Calculated properties

RPBE + a wind-force scattering model gives the jump of one solute Co atom into a neighboring Ru vacancy in Ru (space group #194) (jump vector (1, 1, 0) in fractional coordinates, jump length 2.7 Å) (remark: the same calculation in r2SCAN missed its lab check; the functionals differ widely; its sign is often wrong in transition metals) a wind effective valence times resistivity, K, with the current parallel to the atomic jump (negative sign for a wind force along the electron flow) of 74 uOhm cm.
RPBE + a wind-force scattering model predicts that the jump of one solute Fe atom into a neighboring Au vacancy in Au (space group #225) (jump vector (0, 0.5, 0.5) in fractional coordinates, jump length 2.92 Å) (remark: the same calculation in r2SCAN missed its lab check; rough, as its electronic state may switch along the path; the functionals differ widely) has a wind effective valence times resistivity, K, with the current parallel to the atomic jump (negative sign for a wind force along the electron flow) of -167 uOhm cm.
PBEsol + a wind-force scattering model gives the jump of one solute Re atom into a neighboring Ta vacancy in Ta (space group #229) (jump vector (0.5, 0.5, 0.5) in fractional coordinates, jump length 2.86 Å) (remark: the same calculation in r2SCAN missed its lab check; its sign is often wrong in transition metals) a wind effective valence times resistivity, K, with the current parallel to the atomic jump (negative sign for a wind force along the electron flow) of 104 uOhm cm.
RPBE + a wind-force scattering model gives the jump of one solute Hf atom into a neighboring Al vacancy in Al (space group #225) (jump vector (0, 0.5, 0.5) in fractional coordinates, jump length 2.83 Å) (remark: the same calculation in r2SCAN missed its lab check) a wind effective valence times resistivity, K, with the current parallel to the atomic jump (negative sign for a wind force along the electron flow) of -624 uOhm cm.
r2SCAN + a wind-force scattering model predicts that the jump of one solute Nb atom into a neighboring Rh vacancy in Rh (space group #225) (jump vector (0, 0.5, 0.5) in fractional coordinates, jump length 2.69 Å) (remark: this method missed its lab check; its sign is often wrong in transition metals) has a wind effective valence times resistivity, K, with the current parallel to the atomic jump (negative sign for a wind force along the electron flow) of 100 uOhm cm.
RPBE + a wind-force scattering model predicts that the jump of one host Pd atom into a neighboring Pd vacancy in Al3Pd2 (space group #164) (jump vector (1, 1, 0) in fractional coordinates, jump length 4.22 Å) (remark: the same calculation in r2SCAN missed its lab check; its sign is often wrong in transition metals; the jump passes through an intermediate minimum) has a wind effective valence times resistivity, K, with the current parallel to the atomic jump (negative sign for a wind force along the electron flow) of -266 uOhm cm.
RPBE + a wind-force scattering model predicts that the jump of one solute Ta atom into a neighboring W vacancy in W (space group #229) (jump vector (0.5, 0.5, 0.5) in fractional coordinates, jump length 2.74 Å) (remark: the same calculation in r2SCAN missed its lab check; its sign is often wrong in transition metals) has a wind effective valence times resistivity, K, with the current parallel to the atomic jump (negative sign for a wind force along the electron flow) of 59 uOhm cm.
PBEsol + a wind-force scattering model predicts that the jump of one solute Rh atom into a neighboring Nb vacancy in Nb (space group #229) (jump vector (0.5, 0.5, 0.5) in fractional coordinates, jump length 2.86 Å) (remark: the same calculation in r2SCAN missed its lab check; its sign is often wrong in transition metals) has a wind effective valence times resistivity, K, with the current parallel to the atomic jump (negative sign for a wind force along the electron flow) of 71 uOhm cm.
RPBE + a wind-force scattering model predicts that the jump of one solute V atom into a neighboring Ir vacancy in Ir (space group #225) (jump vector (0, 0.5, 0.5) in fractional coordinates, jump length 2.72 Å) (remark: the same calculation in r2SCAN missed its lab check; not relaxed in its magnetic state; its sign is often wrong in transition metals) has a wind effective valence times resistivity, K, with the current parallel to the atomic jump (negative sign for a wind force along the electron flow) of 154 uOhm cm.
PBEsol + a wind-force scattering model predicts that the jump of one solute V atom into a neighboring Mo vacancy in Mo (space group #229) (jump vector (0.5, 0.5, 0.5) in fractional coordinates, jump length 2.73 Å) (remark: the same calculation in r2SCAN missed its lab check; its sign is often wrong in transition metals) has a wind effective valence times resistivity, K, with the current parallel to the atomic jump (negative sign for a wind force along the electron flow) of 79 uOhm cm.
LAK + a wind-force scattering model predicts that the jump of one host Si atom into a neighboring Si vacancy in PdSi (space group #62) (jump vector (0.15, -0.5, -0.5) in fractional coordinates, jump length 3.61 Å) (remark: the same calculation in r2SCAN missed its lab check; its sign is often wrong in transition metals) has a wind effective valence times resistivity, K, with the current parallel to the atomic jump (negative sign for a wind force along the electron flow) of -155 uOhm cm.